Computed values

[r²SCAN] La3Zn2Sn (P-3m1, #164): real part of the relative permittivity at 633 nm = -2.1, ε″(633 nm) = 21
[r²SCAN] Rh2ZrIn (I4/mmm, #139): Rh 4d orbital occupancy per atom = 8.4, normalized first moment of the occupied Rh 4d projected density of states about E_F = -2.84 eV, Zr 4d orbital occupancy per atom = 2.9, normalized first moment of the occupied Zr 4d projected density of states about E_F = -3.06 eV, In 5s orbital occupancy per atom = 1.1, normalized first moment of the occupied In 5s projected density of states about E_F = -6.73 eV
[r²SCAN] Ca7Ga3N2 (Cmmm, #65): g(E_F) = 0.46 per eV per atom
[r²SCAN] La3Tc2O10 (C2/m, #12): cell volume per atom = 13 Å3/atom
[r2SCAN+rVV10] Ba2SrCaSb2O (Immm): calculated VBM–CBM gap = 0.6 eV
[r2SCAN+rVV10] LiPaZrSe4 (Imma, #74): plasma energy = 1.28 eV, root-mean-square Fermi velocity = 2.00 ×10⁵ m/s, figure of merit ρ_0λ = 65.2 ×10⁻¹⁶ Ω m², ω_p,min = 0.82 eV, maximum plasma frequency = 1.87 eV, resistivity scaling figure of merit ρλ for the best axis = 33.8 ×10⁻¹⁶ Ω m²
[r2SCAN+rVV10] BaSrNiIr (R3m): rigidity modulus = 9.6 GPa, Young's modulus = 25.8 GPa, Poisson's ratio (μ) = 0.34, D_calc = 6.27 g/cm^3, B = 20.2 GPa, universal anisotropy = 21
[r²SCAN] V5CrRu4 (P4/mmm, #123): net magnetic moment μ = 0.2 μ_B/atom